Simulation summary

Calculations on a Zn atom (bonded to 4 O at 1.91 to 2.03 Å) in glassy InGaZnO4 (quenched, defect-free, sample ID 3) with r2SCAN with semicore states (remark: such values missed their lab check; a learned potential made the glass) yield an electric quadrupole interaction constant C_Q(⁶⁷Zn) of 17.9 MHz.